Compound  Space group  System  Method  Remark  Result
Si  No. 227  Sb_Si at the 90° Shockley partial, Burgers vector 1/6⟨112⟩, line along ⟨110⟩, glide plane (111), core structure: glide set, with the single-period reconstruction, one defect per 15.4 Å of line  DFT-r2SCAN  this method missed its lab check  binding energy to the dislocation (positive if they attract, charge +1) 0.30 eV
GaN  No. 186  As_N at a c-type screw threading dislocation, Burgers vector b = [0001], ξ ∥ [0001], most stable core structure found, defect spacing of 10.4 Å along the dislocation line  DFT-r2SCAN  this method missed its lab check in Si  binding energy to the dislocation (positive if they attract, Fermi level 1.02 eV above the valence band) 3.61 eV; binding energy to the dislocation (positive if they attract, Fermi level 2.25 eV above the valence band) 3.15 eV
SiC  P63mc  C vacancy at the Si core of the basal 90° Shockley partial, 4H polytype, Burgers vector 1/3⟨1-100⟩, line along ⟨11-20⟩, glide plane (0001), core structure: glide set, with the double-period reconstruction, one defect per 12.3 Å of line  DFT-r2SCAN  this method missed its lab check in Si  binding energy to the dislocation (positive if they attract, Fermi level 0.48 eV above the valence band) 1.47 eV; binding energy to the dislocation (positive if they attract, Fermi level 2.4 eV above the valence band) 2.99 eV
Rh  No. 225  C_i at the pure edge dislocation, b = (1/2)⟨110⟩,, Burgers vector b = 1/2⟨110⟩, ξ = ⟨112⟩, glide on (111), linear defect density of 1 per 9.3 Å  RPBE on PBEsol geometries  the same calculation in r2SCAN missed its lab check in other metals  binding energy to the dislocation (positive if they attract) 0.63 eV
AsGa  No. 216  Ga-site Mg in the core of the 90° Ga-core Shockley partial, Burgers vector 1/6⟨112⟩, line along ⟨110⟩, glide plane (111), core structure: glide set, with the double-period reconstruction, one defect per 16.0 Å of line  DFT-r2SCAN  this method missed its lab check in Si; includes the potential of a charged line, which depends on the cell  binding energy to the dislocation (positive if they attract, Fermi level at mid-gap, charge +1 at the core and -1 in the bulk) 0.24 eV; binding energy to the dislocation (positive if they attract, charge -1) 0.23 eV
Cu  No. 225  gallium replacing copper at the 60-degree (1/2)⟨110⟩ dislocation, Burgers vector b = 1/2⟨110⟩, ξ = ⟨110⟩, glide on (111), linear defect density of 1 per 7.6 Å  RPBE on PBEsol geometries  the same calculation in r2SCAN missed its lab check  binding energy to the dislocation (positive if they attract) 0.07 eV
Mo  No. 229  Mo-site Ag impurity at the edge dislocation (b = 1/2⟨111⟩), Burgers vector b = 1/2⟨111⟩, ξ = ⟨112⟩, glide on (110), linear defect density of 1 per 7.7 Å  DFT-PBEsol  the same calculation in r2SCAN missed its lab check in other metals  binding energy to the dislocation (positive if they attract) 0.96 eV
W  Im-3m  Ge on W's site at the 1/2⟨111⟩ 71° mixed dislocation, Burgers vector 1/2⟨111⟩, line along ⟨111⟩, glide plane (110), one defect per 8.2 Å of line  DFT-PBEsol  the same calculation in r2SCAN missed its lab check  binding energy to the dislocation (positive if they attract) 1.19 eV
Ge  Fd-3m  Co on Ge's site at the 90° Shockley partial, Burgers vector 1/6⟨112⟩, line along ⟨110⟩, glide plane (111), core structure: glide set, with the double-period reconstruction, one defect per 16.1 Å of line  DFT-r2SCAN  this method missed its lab check in Si  binding energy to the dislocation (positive if they attract, Fermi level at mid-gap, charge -1 at the core and -2 in the bulk) 0.71 eV; binding energy to the dislocation (positive if they attract, charge -1) 0.64 eV; binding energy to the dislocation (positive if they attract, charge -2) 0.64 eV
InP  No. 216  In-site Be in the core of the 30° In-core Shockley partial, Burgers vector 1/6⟨112⟩, line along ⟨110⟩, glide plane (111), core structure: glide set, with its core atoms paired along the line, one defect per 16.7 Å of line  HSE06 on r²SCAN geometries  the same calculation in r2SCAN missed its lab check in Si; includes the potential of a charged line, which depends on the cell  binding energy to the dislocation (positive if they attract, Fermi level 0.83 eV above the valence band) 0.96 eV; binding energy to the dislocation (positive if they attract, Fermi level 1.33 eV above the valence band) 0.01 eV